First-principles data

We ran DD-PBE0 on HSE06 geometries on the bismuth-platinum pair (Bi_{Si}–Pt_{Si}) in silicon-I (charge 0, spin 1/2, about Cs symmetry, nucleus: Si with 3 Si at 2.32 to 2.35 Å and 1 Pt at 2.33 Å, 2.33 Å from the atom with the most spin) (remark: the ground state is unsure; rough, as it's sensitive to the k-mesh; the isotropic part lacks core polarization) and found that its isotropic hyperfine constant a(²⁹Si) is -1.88 MHz and its anisotropic ²⁹Si hyperfine constant b (A∥ = a + 2b) is -7.35 MHz.